At the hybrid DFT (HSE06) level, Sc_Zn in orthorhombic MgO2Zn (Pmc2_1, orthorhombic) (alloy with ordered site occupancies) shows a d_min(Sc–O), q = +1 of 1.97 angstrom and an off-centre displacement of the Sc atom at charge +1 of 0.06 angstrom.